Computed values

According to hybrid DFT (HSE06), Zr on Al's site next to a vacancy of N in wurtzite AlN (P63mc) (charge 0, spin 1, about Cs symmetry, nucleus: Al with 4 N at 1.88 to 1.90 Å, 3.31 Å from the atom with the most spin, mean of 2 alike) (remark: the sign means little, as η is near 1) has a ²⁷Al quadrupolar coupling constant of -1.70 MHz and an electric field gradient asymmetry parameter of 0.93.